First-principles data

When N on C's site with added H near the interface of nitrided SiO2 on the polar faces of 4H-SiC (6.4 Å into the 4H-SiC from interface 1, the Si face, (0001), of 4H-SiC against nitrided SiO2) is calculated with DFT-r2SCAN (remark: one site in one model; its depth differs with its charge; the same calculation in HSE06 missed its lab check), the transition level above valence band of 4H-SiC (+2/0) is 0.77 eV.

When Zn on Sn's site next to a vacancy of O in rutile SnO2 (space group P42/mnm) (charge +1, spin 1/2, about Cs symmetry, nucleus: Sn with 6 O at 2.01 to 2.08 Å, 4.72 Å from the atom with the most spin) is calculated with DD-PBE0 on HSE06 geometries, the net spin on the atom (in its Voronoi cell) is 0.000 electrons.